## Cu2Pt3Pd3 (space group Immm)
EAM (force field) results
shear modulus (Hill average): 60.91 GPa
Young's modulus (Hill average): 167.0 GPa
highest zone-centre vibration of the computed cell: 228.2 cm⁻¹
energy of mixing from Pt3Cu and Pd3Cu in the P4/mmm structure: 29.05 meV/atom
Poisson's ratio (Hill average): 0.371
longitudinal speed of sound in a polycrystal: 4.382 km/s

## Hg4Te3Se (space group Pm)
PET-OMat-S+D3(BJ) (machine-learned potential) results
shear modulus (Hill average): 9.26 GPa
Young's modulus (Hill average): 24.75 GPa
highest zone-centre vibration of the computed cell: 160.3 cm⁻¹
energy of mixing from HgSe and HgTe in the Pnma structure: 4.943 meV/atom
Poisson's ratio (Hill average): 0.337

## Ca2Sn2SiP (space group P4mm)
PET-MAD-S 1.6 (machine-learned potential) results
shear modulus (Hill average): 20.12 GPa
Young's modulus (Hill average): 51.92 GPa
elastic constant C11: 61.48 GPa
elastic constant C12: 51.29 GPa
elastic constant C13: 14.60 GPa
elastic constant C33: 88.00 GPa

## GeSi2 (space group I-4m2)
PET-OMAD-S (machine-learned potential) results
shear modulus (Hill average): 47.46 GPa
Young's modulus (Hill average): 119.0 GPa
elastic constant C11: 150.9 GPa
elastic constant C12: 32.96 GPa
elastic constant C13: 57.85 GPa
elastic constant C33: 125.6 GPa

## In4Sb3P (space group Cm)
PBEsol results
shear modulus (Hill average): 21.51 GPa
Young's modulus (Hill average): 55.90 GPa
highest zone-centre vibration of the computed cell: 281.4 cm⁻¹
energy of mixing from InSb and InP in the P63mc structure: 36.69 meV/atom
Poisson's ratio (Hill average): 0.300
Vickers hardness (empirical estimate): 3.248 GPa

## In3B2As5 (space group I-4m2)
PET-MAD-S 1.6 (machine-learned potential) results
shear modulus (Hill average): 40.35 GPa
Young's modulus (Hill average): 103.0 GPa
elastic constant C11: 127.4 GPa
elastic constant C12: 40.37 GPa
elastic constant C13: 54.29 GPa
elastic constant C33: 141.2 GPa

## GeGa2O4 (space group Ama2)
MACE-MPA-0 (machine-learned potential) results
shear modulus (Hill average): 19.81 GPa
Young's modulus (Hill average): 51.80 GPa
Poisson's ratio (Hill average): 0.307
longitudinal speed of sound in a polycrystal: 4.102 km/s
transverse speed of sound in a polycrystal: 2.163 km/s
elastic Debye temperature: 289.0 K

## Mo3Nb2W (space group P4/mmm)
PET-OMAD-S (machine-learned potential) results
shear modulus (Hill average): 78.71 GPa
Young's modulus (Hill average): 211.6 GPa
elastic constant C11: 372.4 GPa
elastic constant C12: 155.3 GPa
elastic constant C13: 152.3 GPa
elastic constant C33: 368.7 GPa

## Rh3Sc (space group P63/mmc)
MACE-MPA-0 (machine-learned potential) results
shear modulus (Hill average): 70.06 GPa
Young's modulus (Hill average): 185.6 GPa
elastic constant C11: 286.6 GPa
elastic constant C12: 134.0 GPa
elastic constant C13: 109.9 GPa
elastic constant C33: 305.8 GPa

## CuPdCa2N2 (space group Pmmm)
PET-OMat-S (machine-learned potential) results
shear modulus (Hill average): 45.10 GPa
Young's modulus (Hill average): 116.7 GPa
Poisson's ratio (Hill average): 0.293
longitudinal speed of sound in a polycrystal: 5.700 km/s
transverse speed of sound in a polycrystal: 3.082 km/s
elastic Debye temperature: 404.6 K

## Ni5Fe (space group Cmmm)
EAM (force field) results
shear modulus (Hill average): 75.21 GPa
Young's modulus (Hill average): 196.1 GPa
Poisson's ratio (Hill average): 0.304
longitudinal speed of sound in a polycrystal: 5.516 km/s
transverse speed of sound in a polycrystal: 2.928 km/s
elastic Debye temperature: 437.8 K

## AlGaNSb (space group Cc)
PBEsol results
shear modulus (Hill average): 48.09 GPa
Young's modulus (Hill average): 124.1 GPa
Poisson's ratio (Hill average): 0.290
longitudinal speed of sound in a polycrystal: 5.474 km/s
transverse speed of sound in a polycrystal: 2.977 km/s

## GaCd2AgSe2S2 (space group Fmm2)
MACE-MPA-0 (machine-learned potential) results
shear modulus (Hill average): 15.40 GPa
Young's modulus (Hill average): 41.66 GPa
highest zone-centre vibration of the computed cell: 287.4 cm⁻¹
energy of mixing from AgCd2GaS4 and AgCd2GaSe4 in the I-42m structure: 6.219 meV/atom
Poisson's ratio (Hill average): 0.353
longitudinal speed of sound in a polycrystal: 3.690 km/s

## ScAg2F5 (space group Immm)
PET-MAD-S 1.6 (machine-learned potential) results
remark: doubtful: the cell is unstable against strain in DFT
shear modulus (Hill average): 17.65 GPa
Young's modulus (Hill average): 47.82 GPa
Poisson's ratio (Hill average): 0.355
longitudinal speed of sound in a polycrystal: 3.912 km/s
transverse speed of sound in a polycrystal: 1.856 km/s
elastic Debye temperature: 255.5 K

## Bi2In2CuAg (space group F222)
PET-MAD-S 1.6 (machine-learned potential) results
shear modulus (Hill average): 8.29 GPa
Young's modulus (Hill average): 23.76 GPa
Poisson's ratio (Hill average): 0.433
longitudinal speed of sound in a polycrystal: 2.706 km/s
transverse speed of sound in a polycrystal: 0.929 km/s
elastic Debye temperature: 109.7 K

## Ba2Sr2Cd4Si3Ge (space group I4mm)
PET-OMAD-S (machine-learned potential) results
shear modulus (Hill average): 25.45 GPa
Young's modulus (Hill average): 63.33 GPa
elastic constant C11: 79.17 GPa
elastic constant C12: 20.94 GPa
elastic constant C13: 25.84 GPa
elastic constant C33: 67.89 GPa

## GeSi6C7 (space group R3m)
PET-OMAD-S (machine-learned potential) results
shear modulus (Hill average): 169.2 GPa
Young's modulus (Hill average): 399.3 GPa
elastic constant C11: 455.7 GPa
elastic constant C12: 110.2 GPa
elastic constant C13: 58.57 GPa
elastic constant C33: 506.1 GPa

## CdInAsS (space group R3m)
PET-MAD-S 1.6 (machine-learned potential) results
shear modulus (Hill average): 20.13 GPa
Young's modulus (Hill average): 53.96 GPa
elastic constant C11: 88.76 GPa
elastic constant C12: 42.15 GPa
elastic constant C13: 37.44 GPa
elastic constant C33: 95.86 GPa

## Rb5H4Cl (space group Immm)
SOGGA results
shear modulus (Hill average): 8.55 GPa
Young's modulus (Hill average): 21.02 GPa
Poisson's ratio (Hill average): 0.230
longitudinal speed of sound in a polycrystal: 2.987 km/s
transverse speed of sound in a polycrystal: 1.770 km/s

## W5Nb3 (space group Im-3m)
PET-OMat-S (machine-learned potential) results
shear modulus (Hill average): 82.74 GPa
Young's modulus (Hill average): 223.2 GPa
elastic constant C11: 384.6 GPa
elastic constant C12: 176.2 GPa
elastic constant C44: 70.89 GPa
Poisson's ratio (Hill average): 0.349

## Li8Po3Te (space group Pm-3m)
PET-MAD-S 1.6 (machine-learned potential) results
shear modulus (Hill average): 16.64 GPa
Young's modulus (Hill average): 40.94 GPa
highest zone-centre vibration of the computed cell: 378.3 cm⁻¹
energy of mixing from Li2Po and Li2Te in the Fm-3m structure: 1.397 meV/atom
Poisson's ratio (Hill average): 0.230
longitudinal speed of sound in a polycrystal: 3.226 km/s

## Bi4As2Se3S (space group Cm)
SevenNet-l3i5 (machine-learned potential) results
shear modulus (Hill average): 8.72 GPa
Young's modulus (Hill average): 22.65 GPa
highest zone-centre vibration of the computed cell: 243.8 cm⁻¹
energy of mixing from Bi2AsS2 and Bi2AsSe2 in the C2/m structure: 0.803 meV/atom
Poisson's ratio (Hill average): 0.299
longitudinal speed of sound in a polycrystal: 2.066 km/s

## SrAuP (space group P-6m2)
PET-OMAD-S (machine-learned potential) results
shear modulus (Hill average): 36.53 GPa
Young's modulus (Hill average): 92.86 GPa
elastic constant C11: 146.2 GPa
elastic constant C12: 57.94 GPa
elastic constant C13: 36.04 GPa
elastic constant C33: 85.45 GPa

## Pt8IrMo (space group P4/m)
MACE-MPA-0 (machine-learned potential) results
shear modulus (Hill average): 91.48 GPa
Young's modulus (Hill average): 247.0 GPa
highest zone-centre vibration of the computed cell: 170.9 cm⁻¹
energy of mixing from IrPt4 and MoPt4 in the I4/m structure: -17.68 meV/atom
Poisson's ratio (Hill average): 0.350
longitudinal speed of sound in a polycrystal: 4.460 km/s

## Li2CdZnAs2 (space group R3m)
PBEsol results
shear modulus (Hill average): 36.84 GPa
Young's modulus (Hill average): 90.57 GPa
elastic constant C11: 105.5 GPa
elastic constant C12: 30.42 GPa
elastic constant C13: 28.80 GPa

## Bi2Au3La3SbH3 (space group R3)
PET-OMAD-S (machine-learned potential) results
shear modulus (Hill average): 26.19 GPa
Young's modulus (Hill average): 69.24 GPa
elastic constant C11: 125.9 GPa
elastic constant C12: 56.34 GPa
elastic constant C13: 47.14 GPa
elastic constant C33: 66.76 GPa

## SnMg4GeO8 (space group F-43m)
MACE-MPA-0 (machine-learned potential) results
shear modulus (Hill average): 79.30 GPa
Young's modulus (Hill average): 203.1 GPa
elastic constant C11: 230.9 GPa
elastic constant C12: 116.1 GPa
elastic constant C44: 98.47 GPa
Poisson's ratio (Hill average): 0.281

## Rh3PtCa2 (space group R-3m)
PET-OMat-S (machine-learned potential) results
shear modulus (Hill average): 59.18 GPa
Young's modulus (Hill average): 153.9 GPa
elastic constant C11: 205.5 GPa
elastic constant C12: 90.11 GPa
elastic constant C13: 85.79 GPa
elastic constant C33: 222.0 GPa

## NbTa3AsP3 (space group Cm)
PBEsol results
shear modulus (Hill average): 117.6 GPa
Young's modulus (Hill average): 296.8 GPa
highest zone-centre vibration of the computed cell: 409.4 cm⁻¹
energy of mixing from Nb4AsP3 and Ta4AsP3 in the Cm structure: 0.410 meV/atom
Poisson's ratio (Hill average): 0.262
longitudinal speed of sound in a polycrystal: 5.884 km/s

## Zr2Hf2Sc (space group C2/m)
PET-OMAD-S (machine-learned potential) results
shear modulus (Hill average): 28.11 GPa
Young's modulus (Hill average): 76.19 GPa
highest zone-centre vibration of the computed cell: 200.1 cm⁻¹
energy of mixing from ScZr4 and ScHf4 in the I4/m structure: -1.831 meV/atom
Poisson's ratio (Hill average): 0.355
longitudinal speed of sound in a polycrystal: 3.760 km/s

## PdCa2H4 (space group I4/mmm)
MACE-MPA-0 (machine-learned potential) results
shear modulus (Hill average): 25.49 GPa
Young's modulus (Hill average): 64.27 GPa
elastic constant C11: 80.01 GPa
elastic constant C12: 13.77 GPa
elastic constant C13: 24.84 GPa
elastic constant C33: 130.7 GPa

## Zn4MgSe2Te3 (space group R3m)
PET-OMat-S (machine-learned potential) results
shear modulus (Hill average): 19.93 GPa
Young's modulus (Hill average): 51.79 GPa
elastic constant C11: 73.08 GPa
elastic constant C12: 28.06 GPa
elastic constant C13: 25.03 GPa
elastic constant C33: 85.37 GPa